DFT results

- LN-type SnZnO3, [1-100] axis strained uniaxially by +3.6%: rigid-ion Morse (force field) energy relative to the unstrained cell 10.43 meV/atom, uniaxial stress, positive in tension 8.320 GPa
- Ga2ZnCuRh4 (P4/mmm), P4/mmm-type order, 100% pairs of dissimilar atoms: vdW-DF-C09 density of states within about 0.4 eV of the Fermi level 0.657 states/eV per atom
- La3Cu2Sn4 (C2/m), +2% biaxial strain in the (100) plane, other dimensions held: hybrid DFT (HSE06) density of states within about 0.2 eV of the Fermi level 0.316 states/eV per atom, energy relative to the unstrained cell 11.64 meV/atom, mean in-plane stress, positive in tension 3.313 GPa
- AuCo4Ta (F-43m): DFT (r2SCAN) (remark: doubtful) lowest optical phonon at the zone centre (negative if imaginary) -268.4 cm⁻¹
- IrRbCsCl4Br2 (I-4m2): MS-PBEl density of states within about 0.2 eV of the Fermi level 0.723 states/eV per atom, spin polarisation near the Fermi level -86.62 %, largest spin moment on one atom 0.619 μB
- C6F4I2 (P21/c), -1% biaxial strain in the (001) plane: HSE06+D3 calculated smallest direct gap 4.054 eV
- La2CaSe3 (P-3m1): vdW-DF3-opt2 energy of formation -2.04 eV per atom
- PtHf3 (Pm-3n): DFT (LDA) volume 18.5 Å³ per atom